At the HSE level, BaGe2P2 [I41/amd] shows a theoretical band gap of 0.78 eV.